First-principles data

compound & case & theory & remark & absolute IR intensity A per cell (E-field perpendicular to the surface) [km/mol] \\
\hline
α-cristobalite SiO2(101) with 4.9 single silanols per nm² & band of the torsion of OH bonded to Hf (the lower in wavenumber of 2 such; one mode per cell) at the reacting site after the step O-Hf(C5H5)(NMe2)(OH)* + H2O → O-Hf(C5H5)(OH)2* + HNMe2 (earlier: HfCp(NMe2)3 binds at O-H and loses NMe2 as HNMe2, then H2O replaces the grafted group's NMe2 with OH, releasing HNMe2), 1.6 nm² cell & PBEsol & not checked against measurements; the product may have lower forms; less sure, as it couples to atoms that were held & 33 \\
bare Cu(111) & band of the scissor of CH2 bonded to C and S (one mode per cell) at the reacting site after the step EtSH → SEt* + H* (EtSH dissociates at a bond to H), 0.9 nm² cell & r2SCAN+rVV10 & not checked against measurements; the product may have lower forms & 0.2 \\